DFT results

1. trigonal Al$_{2}$InP$_{2}$As in P3m1, Se substitutional on P (Se$_{\mathrm{P}}$) (next to 1 Al and 3 In), 1 in 8: PBE+D3(BJ) (remark: doubtful) net spin moment of the cell 0.368 μB, largest spin moment on one atom 0.033 μB
2. tetragonal TaAgCu$_{2}$Se$_{4}$ in P$\bar{4}$2m, Mo substitutional on Ta (Mo$_{\mathrm{Ta}}$), 1 in 4: PBEsol net spin moment of the cell 1 μB, largest spin moment on one atom 0.625 μB
3. monoclinic Fe$_{2}$TeSO$_{8}$F$_{2}$ in C2, Ni substitutional on Fe (Ni$_{\mathrm{Fe}}$), 1 in 4: PBEsol net spin moment of the cell 4 μB, largest spin moment on one atom 3.673 μB
4. Cd6S5Se in P3m1, Ag substituting for Cd (site 3 of 6), 16.7% Ag: PBEsol (remark: doubtful) net spin moment of the cell 0.183 μB, largest spin moment on one atom 0.065 μB
5. trigonal ScGe$_{2}$SbTe$_{5}$ in P3m1, Al substitutional on Ge (Al$_{\mathrm{Ge}}$) (site 1 of 2), 1 in 8: rVV10 (remark: doubtful: the moment doesn't fit the electron count, so bands are partly filled on this k-mesh) net spin moment of the cell 0.544 μB, largest spin moment on one atom 0.085 μB
6. tetragonal MgCaF$_{4}$ in P4/mmm, Na substitutional on Ca (Na$_{\mathrm{Ca}}$), 1 in 4: vdW-DF2 net spin moment of the cell 0.914 μB, largest spin moment on one atom 0.079 μB
7. triclinic NaO$_{3}$Cl in P$\bar{1}$, Se substitutional on Cl (Se$_{\mathrm{Cl}}$), 1 in 6: PBEsol+D3(BJ) net spin moment of the cell 1 μB, largest spin moment on one atom 0.272 μB
8. rhombohedral Sn$_{2}$ZnMgO$_{6}$ in R3, neutral Zn antisite on the Sn site (Zn$_{\mathrm{Sn}}$) (site 2 of 2), 40-atom cell: LDA net spin moment of the cell 1.999 μB, largest spin moment on one atom 0.173 μB
9. Fe4Si3Ge in R3, neutral Fe-on-Si antisite, 32-atom cell: r2SCAN+rVV10 (remark: doubtful: the moment doesn't fit the electron count, so bands are partly filled on this k-mesh) net spin moment of the cell 23.18 μB, largest spin moment on one atom 2.940 μB
10. trigonal AlInP$_{2}$ in P3m1, neutral In-site vacancy (V$_{\mathrm{In}}$) (site 1 of 2), 32-atom cell: PBE+D4 (remark: doubtful) net spin moment of the cell 1.044 μB
11. orthorhombic InScYN$_{3}$ in Imm2, Hg substitutional on In (Hg$_{\mathrm{In}}$), under -1% of biaxial strain in the (100) plane, 1 in 5: PBE (remark: doubtful: the moment doesn't fit the electron count, so bands are partly filled on this k-mesh) net spin moment of the cell 0.756 μB, largest spin moment on one atom 0.083 μB
12. beta-SiC, Al substitutional on Si (Al$_{\mathrm{Si}}$), 1 in 16: PBE (remark: doubtful) net spin moment of the cell 0.048 μB, largest spin moment on one atom 0.002 μB
13. M'-YTaO4 in P2/c, neutral Y vacancy, 24-atom cell: vdW-DF-C09 net spin moment of the cell 3 μB, largest spin moment on one atom 0.495 μB
14. cubic Li$_{3}$Sb, neutral Sb-site vacancy (V$_{\mathrm{Sb}}$), 32-atom cell: PBEsol (remark: doubtful: the moment doesn't fit the electron count, so bands are partly filled on this k-mesh) net spin moment of the cell 0.851 μB, largest spin moment on one atom 0.007 μB
15. cattierite (CoS$_{2}$), Se substitutional on S (Se$_{\mathrm{S}}$), 12.5% Se: r2SCAN (remark: doubtful) net spin moment of the cell 4 μB
16. ScInAlN3 in P3m1, neutral N vacancy (next to 3 In and 3 Sc), 24-atom cell: revPBE net spin moment of the cell 0.999 μB, largest spin moment on one atom 0.095 μB